DFT results

Ga₄Co₃ [No. 166] by DFT-PBEsol → C33 288.5 GPa, C44 64.38 GPa, Poisson's ratio from the Hill-averaged bulk and shear moduli 0.299, polycrystalline longitudinal sound velocity 5.623 km s⁻¹, transverse acoustic velocity v_T in polycrystalline form 3.010 km s⁻¹, elastic Debye temperature θ_D 429.4 K
ZnCuHf₄ [No. 123] by DFT-PBEsol → C33 155.5 GPa, C44 76.60 GPa, Poisson's ratio from the Hill-averaged bulk and shear moduli 0.310, polycrystalline longitudinal sound velocity 3.952 km s⁻¹, transverse acoustic velocity v_T in polycrystalline form 2.074 km s⁻¹, elastic Debye temperature θ_D 261.1 K
GaMnSi [No. 139] by DFT-PBEsol → C33 260.1 GPa, C44 59.31 GPa, Poisson's ratio from the Hill-averaged bulk and shear moduli 0.278, polycrystalline longitudinal sound velocity 6.318 km s⁻¹, transverse acoustic velocity v_T in polycrystalline form 3.504 km s⁻¹, elastic Debye temperature θ_D 492.2 K
Ti2V2AlN3 [P63/mmc] by DFT-PBEsol → C33 408.2 GPa, C44 147.2 GPa, Poisson's ratio from the Hill-averaged bulk and shear moduli 0.228
ordered SrMg₀.₅Zn₀.₅ [No. 123] by DFT-HSE06 → C33 28.42 GPa, C44 21.04 GPa, Poisson's ratio from the Hill-averaged bulk and shear moduli 0.234
Li₂TiF₆ (lithium hexafluorotitanate) [No. 162] by DFT (LDA) → C33 157.5 GPa, C44 65.27 GPa, Poisson's ratio from the Hill-averaged bulk and shear moduli 0.244, polycrystalline longitudinal sound velocity 6.586 km s⁻¹, transverse acoustic velocity v_T in polycrystalline form 3.833 km s⁻¹, elastic Debye temperature θ_D 598.3 K
Ni₄IrSc₅ [No. 123] by DFT-PBEsol → C33 179.0 GPa, C44 58.43 GPa, Poisson's ratio from the Hill-averaged bulk and shear moduli 0.323, polycrystalline longitudinal sound velocity 5.326 km s⁻¹, transverse acoustic velocity v_T in polycrystalline form 2.723 km s⁻¹, elastic Debye temperature θ_D 364.7 K
WNbTa₂C₄ [No. 99] by DFT-PBEsol → C33 788.0 GPa, C44 164.1 GPa, Poisson's ratio from the Hill-averaged bulk and shear moduli 0.244, polycrystalline longitudinal sound velocity 6.938 km s⁻¹, transverse acoustic velocity v_T in polycrystalline form 4.039 km s⁻¹, elastic Debye temperature θ_D 604.0 K
CoIrCaSi₂ [No. 119] by DFT-PBEsol → C33 219.5 GPa, C44 86.75 GPa, Poisson's ratio from the Hill-averaged bulk and shear moduli 0.237, polycrystalline longitudinal sound velocity 5.878 km s⁻¹, transverse acoustic velocity v_T in polycrystalline form 3.449 km s⁻¹, elastic Debye temperature θ_D 456.0 K
Nb₃CN₂ [No. 189] by DFT-PBEsol → C33 813.4 GPa, C44 182.1 GPa, Poisson's ratio from the Hill-averaged bulk and shear moduli 0.244, polycrystalline longitudinal sound velocity 8.470 km s⁻¹, transverse acoustic velocity v_T in polycrystalline form 4.928 km s⁻¹, elastic Debye temperature θ_D 736.0 K
Zr₃SiS₈ [No. 164] by DFT (LDA) → C33 50.34 GPa, C44 10.12 GPa, maximum phonon frequency at Γ (simulation cell) 379.1 cm⁻¹, Poisson's ratio from the Hill-averaged bulk and shear moduli 0.269
TiNb2CN2 [I4/mmm] by DFT-PBEsol → C33 519.8 GPa, C44 125.4 GPa, Poisson's ratio from the Hill-averaged bulk and shear moduli 0.264, polycrystalline longitudinal sound velocity 8.412 km s⁻¹, transverse acoustic velocity v_T in polycrystalline form 4.763 km s⁻¹, elastic Debye temperature θ_D 722.9 K